Cr4Co2CAs in P-3m1, #164, at the lattice parameters of Cr4Zn2CAs by DFT-PBEsol → elastic stiffness constant C13 75.82 GPa, elastic stiffness constant C33 250.0 GPa, elastic stiffness constant C44 61.63 GPa, largest local spin magnetic moment μ_spin 0.732 Bohr magnetons, Poisson's ratio (Hill) 0.302, longitudinal sound velocity v_l (polycrystalline) 5.337 km/s